Simulation summary

With rev-vdW-DF2, we obtain for HCO on Al/Co-terminated CoAl(110) with 3.3 preadsorbed Al(CH3) per nm² (lateral cell area: 0.91 nm²) a shortest C–Co bond length between adsorbate and surface of 1.86 Å, a shortest C–Al bond length between adsorbate and surface of 2.49 Å, a shortest O–Al bond length between adsorbate and surface of 1.94 Å, a shortest O–Co bond length between adsorbate and surface of 2.06 Å, a d_C–H of the adsorbed species of 1.11 Å and a d_C–O of the adsorbed species of 1.37 Å.